First-principles data

180° polarization domain wall on the (100) plane of orthorhombic ZrO2 (space group No. 29, Pca2_1), with the tetragonal pattern reversed and the polar layers shifted by half a cell by HSE06 on r2SCAN+rVV10 geometries (remark: not checked against measurements) -> domain wall energy per unit area 763.7 mJ/m², energy barrier for collective wall migration by one step (O remains in its cation tetrahedron) 233.6 mJ/m²
180° polarization domain wall on the (010) plane of orthorhombic Hf0.5Zr0.5O2 (space group No. 29, Pca2_1), with the tetragonal pattern reversed and the polar layers shifted by half a cell, cations ordered in planes that alternate along a by r²SCAN (remark: not checked against measurements) -> domain wall energy per unit area 371.9 mJ/m², polarisation jump ΔP across the wall, oxygen not leaving its cation tetrahedron 103.9 μC cm⁻²
180° polarization domain wall on the (100) plane of orthorhombic HfO2 (space group No. 29, Pca2_1), with the tetragonal pattern reversed and the polar layers shifted by half a cell by HSE06 on r2SCAN+rVV10 geometries (remark: not checked against measurements) -> domain wall energy per unit area 857.6 mJ/m², energy barrier for collective wall migration by one step (O remains in its cation tetrahedron) 317.9 mJ/m²